Computed values

| compound | case | functional | remark | O K-edge XAS onset shift vs. the same atom in the defect-free structure [eV] | O K-edge absorption centroid shift relative to the same atom without the defect [eV] |
|---|---|---|---|---|---|
| amorphous In-Ga-Zn-O (In:Ga:Zn = 2:3:1) | O atom (neighbours Ga at 1.90 Å (which has 4 O), Zn at 2.03 Å (4 O), In at 2.08 Å (4 O), In at 2.41 Å (5 O); 2.58 Å from the defect) at an O vacancy (charge +2; the missing O was bonded to 4 In; nearest metals In at 2.0 Å, In at 2.3 Å, In at 2.3 Å, In at 2.4 Å and Ga at 3.8 Å) | r2SCAN with half a core hole | such values missed their lab check; a learned potential made the glass; includes a lasting rearrangement of the glass | -0.22 | -0.35 |